HSE06 gives a niobium dopant on a hafnium site (Nb<sub>Hf</sub>) (site 1 of 2) in Hf<sub>3</sub>ZrC<sub>4</sub> (space group P4/mmm) (1 out of 12) a DOS within ~0.4 eV of E<sub>F</sub> of 0.111 states/eV per atom.
HSE06 gives an indium dopant on a vanadium site (In<sub>V</sub>) in A15 V<sub>3</sub>Sn (space group Pm-3n) (1 out of 24) (remark: doubtful: the cell isn't fully relaxed) a DOS within ~0.4 eV of E<sub>F</sub> of 0.594 states/eV per atom.
HSE06 predicts that TaMoS<sub>3</sub>Te (space group Imm2) has a DOS within ~0.4 eV of E<sub>F</sub> of 0.234 states/eV per atom.
HSE03 gives Sb substituting for As (next to 6 Os and 3 Zr) in ZrOsAs (space group P31m) (1 in 9) (remark: doubtful: the cells may differ in a second way, such as a distortion that only some of them made, so their differences needn't come from the stated change) a DOS within ~0.4 eV of E<sub>F</sub> of 0.377 states/eV per atom.